Within r²SCAN, 1T-chromium diselenide is found to have a rigidity modulus of 19 GPa and an elastic modulus of 50 GPa. NiRh₁₄(110) (space group P4₂/mnm, #136) was studied in r²SCAN, where its surface formation energy equals 2.02 J m-2. Within derived from HSE06, and from the study of self-trapping (r²SCAN+rVV10, with the carrier's self-interaction removed), with any spin-orbit correction, K3Ge(OH)S3·H2O (space group P-1) is found to have a computed bandgap with any SOC correction, minus the depth of the hole polaron level of 2.70 eV. Zn₃AlAsS₃ (space group R3m, #160) was studied in r²SCAN, where its volume equals 20.4 A^3/atom. Zn₈WTe₇O₃₂(021) (space group C2, #5) was studied in r²SCAN, where its surface formation energy equals 0.83 J m-2. L12 NiPt₃ (space group Pm-3m, #221) was studied in r²SCAN, where its net spin moment equals 0.00 μB/atom. Within HSE06, orthorhombic dicalcium germanide is found to have a computed bandgap of 0.71 eV. Zr₃Ir₂Zn (space group Pmma, #51) was studied in r²SCAN, where its particle elongation (Gibbs–Wulff construction) equals 1.14, its Wulff shape flatness equals 1, its relative area of the most exposed facet family in the Wulff construction equals 50 %, its area-averaged γ of the equilibrium crystal shape (ECS) equals 1.709 J m-2, its formation energy ΔEf for a 5 nm crystallite equals -0.477 eV atom⁻¹ and its Wadell sphericity of the Wulff polyhedron equals 0.93.